Calculated properties

EuCd2Sb2 (space group P-3m1), (0001) surface, 14.9 Å film by PET-OMat-S (machine-learned potential) -> γ_surf 0.31 J/m²
Ca5Ag (space group P4/mmm), (110) surface, 5.3 Å film by hybrid DFT (HSE06) (remark: doubtful: it includes the strain energy of another functional's geometry) -> γ_surf 0.48 J/m²